With Tersoff (force field), we obtain for 4H-silicon carbide (P63mc starting geometry (form 1)) a total-energy difference E − E_P3m1 of -489.9 meV/atom.